Calculated properties

When orthorhombic Ca3 Rh2 Zn3 (Cmcm) is calculated with r2SCAN, the unscreened intraband plasma energy is 3.26 eV, the lowest principal unscreened plasma frequency is 2.49 eV, the lowest volume plasmon energy Ep is 11.04 eV, the −ε1/ε2 at 633 nm is 0.45, the solar-weighted absorptance of an optically thick sample is 39 % and the luminous transmittance of a 10 nm thick film is 32 %.

When SrAu3In4 (P4/mmm) is calculated with r2SCAN, the unscreened intraband plasma energy is 6.04 eV, the lowest principal unscreened plasma frequency is 4.80 eV, the lowest volume plasmon energy Ep is 9.98 eV, the −ε1/ε2 at 633 nm is 0.39, the solar-weighted absorptance of an optically thick sample is 29 % and the luminous transmittance of a 10 nm thick film is 25 %.

When RhGa3 (P42/mnm) is calculated with r2SCAN, the unscreened intraband plasma energy is 1.86 eV, the lowest principal unscreened plasma frequency is 1.58 eV, the lowest volume plasmon energy Ep is 14.11 eV, the solar-weighted absorptance of an optically thick sample is 49 %, the luminous transmittance of a 10 nm thick film is 17 % and the bandwidth of hyperbolic dispersion is 0.00 eV.

When rhombohedral La1 Ni1 Rh2 (R3̄m) is calculated with r2SCAN, the unscreened intraband plasma energy is 3.03 eV, the lowest principal unscreened plasma frequency is 2.56 eV, the lowest volume plasmon energy Ep is 10.11 eV, the −ε1/ε2 at 633 nm is 0.33, the solar-weighted absorptance of an optically thick sample is 35 % and the luminous transmittance of a 10 nm thick film is 19 %.

When tetragonal Ni2 Rh1 Zn4 (I4/mmm) is calculated with r2SCAN, the unscreened intraband plasma energy is 4.74 eV, the lowest principal unscreened plasma frequency is 3.98 eV, the lowest volume plasmon energy Ep is 13.38 eV, the −ε1/ε2 at 633 nm is 0.52, the solar-weighted absorptance of an optically thick sample is 38 % and the luminous transmittance of a 10 nm thick film is 31 %.

We ran r2SCAN on Sc2MgIn5 (Pbam) and found that its unscreened intraband plasma energy is 4.68 eV, its lowest principal unscreened plasma frequency is 4.40 eV, its lowest volume plasmon energy Ep is 12.35 eV, its −ε1/ε2 at 633 nm is 0.46, its solar-weighted absorptance of an optically thick sample is 36 % and its luminous transmittance of a 10 nm thick film is 17 %.

We ran r2SCAN on KIr4O8 (I4/m) and found that its unscreened intraband plasma energy is 1.19 eV, its lowest principal unscreened plasma frequency is 0.91 eV, its lowest volume plasmon energy Ep is 21.49 eV, its solar-weighted absorptance of an optically thick sample is 73 %, its luminous transmittance of a 10 nm thick film is 76 % and its bandwidth of hyperbolic dispersion is 0.04 eV.

We ran r2SCAN on tetragonal Nb7 Ti1 (I4/mmm) and found that its unscreened intraband plasma energy is 6.50 eV, its lowest principal unscreened plasma frequency is 5.92 eV, its lowest volume plasmon energy Ep is 10.51 eV, its −ε1/ε2 at 633 nm is 0.22, its solar-weighted absorptance of an optically thick sample is 30 % and its luminous transmittance of a 10 nm thick film is 25 %.

When monoclinic As1 C2 Sc6 Se3 (C2/m) is calculated with r2SCAN, the unscreened intraband plasma energy is 2.84 eV, the lowest principal unscreened plasma frequency is 2.31 eV, the lowest volume plasmon energy Ep is 0.92 eV, the transparency window width above the plasmon energy is 0.11 eV, the solar-weighted absorptance of an optically thick sample is 65 % and the luminous transmittance of a 10 nm thick film is 36 %.

We ran r2SCAN on Ir3Te2Se4 (C2/m) and found that its unscreened intraband plasma energy is 1.72 eV, its lowest principal unscreened plasma frequency is 1.13 eV, its lowest volume plasmon energy Ep is 0.48 eV, its interband absorption edge is 0.56 eV, its transparency window width above the plasmon energy is 0.08 eV and its solar-weighted absorptance of an optically thick sample is 56 %.

We ran r2SCAN on orthorhombic Ge3 La2 Zn2 (Cmcm) and found that its unscreened intraband plasma energy is 2.88 eV, its lowest principal unscreened plasma frequency is 2.66 eV, its lowest volume plasmon energy Ep is 14.25 eV, its solar-weighted absorptance of an optically thick sample is 42 %, its luminous transmittance of a 10 nm thick film is 23 % and its bandwidth of hyperbolic dispersion is 0.00 eV.

We ran r2SCAN on orthorhombic Al1 N1 Ta3 (Cmcm) and found that its unscreened intraband plasma energy is 4.33 eV, its lowest principal unscreened plasma frequency is 3.38 eV, its lowest volume plasmon energy Ep is 21.20 eV, its solar-weighted absorptance of an optically thick sample is 43 %, its luminous transmittance of a 10 nm thick film is 20 % and its bandwidth of hyperbolic dispersion is 0.00 eV.

When tetragonal Ba1 Ge4 Pt4 (I4/m) is calculated with r2SCAN, the unscreened intraband plasma energy is 2.64 eV, the lowest principal unscreened plasma frequency is 2.52 eV, the lowest volume plasmon energy Ep is 12.90 eV, the solar-weighted absorptance of an optically thick sample is 51 %, the luminous transmittance of a 10 nm thick film is 21 % and the bandwidth of hyperbolic dispersion is 0.00 eV.

We ran r2SCAN+rVV10 on tetragonal Ba4 Br1 Se3 (I4/mmm) and found that its unscreened intraband plasma energy is 2.89 eV, its lowest principal unscreened plasma frequency is 2.69 eV, its lowest volume plasmon energy Ep is 1.40 eV, its transparency window width above the plasmon energy is 1.89 eV, its solar-weighted absorptance of an optically thick sample is 70 % and its luminous transmittance of a 10 nm thick film is 97 %.

We ran r2SCAN on monoclinic Ga1 Ge4 La4 Ni2 (C2/m) and found that its unscreened intraband plasma energy is 2.26 eV, its lowest principal unscreened plasma frequency is 1.86 eV, its lowest volume plasmon energy Ep is 13.81 eV, its solar-weighted absorptance of an optically thick sample is 46 %, its luminous transmittance of a 10 nm thick film is 25 % and its bandwidth of hyperbolic dispersion is 0.00 eV.

We ran r2SCAN on trigonal Mg1 Y2 Zn6 (P3̄m1) and found that its unscreened intraband plasma energy is 5.12 eV, its lowest principal unscreened plasma frequency is 5.00 eV, its lowest volume plasmon energy Ep is 12.77 eV, its −ε1/ε2 at 633 nm is 1.0, its solar-weighted absorptance of an optically thick sample is 30 % and its luminous transmittance of a 10 nm thick film is 36 %.

When rhombohedral As1 Zr1 (R3m) is calculated with r2SCAN, the unscreened intraband plasma energy is 1.77 eV, the lowest principal unscreened plasma frequency is 1.42 eV, the lowest volume plasmon energy Ep is 18.57 eV, the solar-weighted absorptance of an optically thick sample is 48 %, the luminous transmittance of a 10 nm thick film is 31 % and the bandwidth of hyperbolic dispersion is 0.00 eV.

We ran r2SCAN on monoclinic Ca1 Pt1 Sn2 (P2₁/m) and found that its unscreened intraband plasma energy is 4.59 eV, its lowest principal unscreened plasma frequency is 3.66 eV, its lowest volume plasmon energy Ep is 12.82 eV, its solar-weighted absorptance of an optically thick sample is 44 %, its luminous transmittance of a 10 nm thick film is 30 % and its bandwidth of hyperbolic dispersion is 0.00 eV.

We ran r2SCAN+U on Sr8Fe8O23 (I4/mmm) and found that its unscreened intraband plasma energy is 1.82 eV, its lowest principal unscreened plasma frequency is 1.43 eV, its solar-weighted absorptance of an optically thick sample is 72 %, its luminous transmittance of a 10 nm thick film is 64 %, its bandwidth of hyperbolic dispersion is 0.00 eV and its average interband ε₂ between 800 and 2500 nm is 7.2.

We ran r2SCAN on Mg2Zr3Rh3 (P63/mcm) and found that its unscreened intraband plasma energy is 3.54 eV, its lowest principal unscreened plasma frequency is 2.99 eV, its lowest volume plasmon energy Ep is 10.27 eV, its −ε1/ε2 at 633 nm is 0.03, its solar-weighted absorptance of an optically thick sample is 38 % and its luminous transmittance of a 10 nm thick film is 20 %.

When TiNiSi-type LaPtSn (Pnma) is calculated with r2SCAN, the unscreened intraband plasma energy is 3.03 eV, the lowest principal unscreened plasma frequency is 2.56 eV, the lowest volume plasmon energy Ep is 12.94 eV, the solar-weighted absorptance of an optically thick sample is 50 %, the luminous transmittance of a 10 nm thick film is 30 % and the bandwidth of hyperbolic dispersion is 0.00 eV.

We ran r2SCAN on MgIn3Ga4 (C2/m) and found that its unscreened intraband plasma energy is 7.62 eV, its lowest principal unscreened plasma frequency is 7.04 eV, its lowest volume plasmon energy Ep is 12.28 eV, its −ε1/ε2 at 633 nm is 1.4, its solar-weighted absorptance of an optically thick sample is 14 % and its luminous transmittance of a 10 nm thick film is 11 %.

We ran r2SCAN on La3TiP5 (P63/mcm) and found that its unscreened intraband plasma energy is 3.33 eV, its lowest principal unscreened plasma frequency is 1.85 eV, its lowest volume plasmon energy Ep is 15.28 eV, its solar-weighted absorptance of an optically thick sample is 54 %, its luminous transmittance of a 10 nm thick film is 30 % and its bandwidth of hyperbolic dispersion is 0.03 eV.

We ran r2SCAN on Y2AgAl (P4/mmm) and found that its unscreened intraband plasma energy is 4.23 eV, its lowest principal unscreened plasma frequency is 4.12 eV, its lowest volume plasmon energy Ep is 12.20 eV, its −ε1/ε2 at 633 nm is 0.04, its solar-weighted absorptance of an optically thick sample is 48 % and its luminous transmittance of a 10 nm thick film is 31 %.